Task: estimate the HSE06+D3(BJ) result for In3GaTeSe2S in Pm.
Answer: electron effective mass 0.16 m_e

Task: estimate the r2SCAN meta-GGA result for MgZn₂F₆ in #162.
Answer: electron effective mass 0.50 m_e

Q: What does r2SCAN+SOC give for NaLiMnBr₂Cl₂ in #6 (remark: doubtful)?
A: The electron effective mass is 2.07 m_e.

Q: What does r2SCAN+D3(BJ) give for ordered Al₂Se₂.₅S₀.₅ in #8?
A: The electron effective mass is 0.53 m_e.

Q: What does r2SCAN meta-GGA give for K₂TeIBr₃ in #42?
A: The electron effective mass is 0.55 m_e.

Task: estimate the DFT-LDA result for Mg₂SbAsSe₆ in #146.
Answer: electron effective mass 0.47 m_e

Task: estimate the r2SCAN+rVV10 result for La2TaN3O in Immm (remark: doubtful).
Answer: electron effective mass 0.30 m_e

Task: estimate the DFT (PBEsol) result for RbLiTe in #129.
Answer: electron effective mass 0.23 m_e

Task: estimate the r2SCAN meta-GGA result for K2Ir2TeSe3 in Cm (remark: doubtful).
Answer: electron effective mass 0.34 m_e

Task: estimate the DFT (PBEsol) result for CsRb3Pb4Br12 in Im-3m.
Answer: electron effective mass 0.19 m_e

Task: estimate the AM05 result for K2TeI2Br2 in Fmmm.
Answer: electron effective mass 0.46 m_e

Task: estimate the BEEF-vdW result for Sr₆Te₅Se in #12 (remark: doubtful).
Answer: electron effective mass 0.38 m_e

Q: What does r2SCAN+rVV10 give for Rb₂NiSb₂ in #63?
A: The electron effective mass is 0.25 m_e.

Task: estimate the rev-vdW-DF2 result for an isolated sheet of 2H-tin disulfide in #164 (2 layers).
Answer: electron effective mass 0.39 m_e

Task: estimate the r2SCAN meta-GGA result for ordered Ga₀.₂Al₀.₈N in #71.
Answer: electron effective mass 0.55 m_e

Task: estimate the DFT (PBEsol) result for Cd₃Zn₂S₃Te₂ in #8.
Answer: electron effective mass 0.09 m_e